Simulation summary

1. Pd4Ge (No. 125): PBEsol+SOC (remark: doubtful) density of states within about 0.2 eV of the Fermi level 0.492 states/eV per atom
2. C6H8N10O10 (No. 2), +1.6% biaxial strain parallel to (010): r2SCAN+D4 computed band gap 2.7 eV
3. Y5La3Sb8 (R-3m): r²SCAN formation energy -1.4 eV/atom
4. CrRh4RuAl2 (No. 123): LDA magnetic moment 0.2 μB/atom
5. Pb3Sn3S4Se2 (No. 156), ε_[11-20] = -3%, uniaxial: HSE06 (remark: doubtful: the cells may differ in a second way, such as a distortion that only some of them made, so their differences needn't come from the stated change) computed smallest direct gap 0.373 eV, energy relative to the unstrained cell 2.749 meV/atom
6. MnB4 (Pnnm), +2.25% uniaxial strain along [100]: r²SCAN (remark: doubtful: two programs disagree under PBEsol) extinction coefficient at 589 nm 1.392
7. AuCu3-type lanthanum tristannide: AM05 lowest optical phonon at the zone centre (negative if imaginary) 58.56 cm⁻¹
8. KNaLiAg3P2 (No. 160), fixed KNaLiAu3P2 cell: r²SCAN (remark: doubtful) reflectance at 589 nm 39.13 %, extinction coefficient at 589 nm 1.306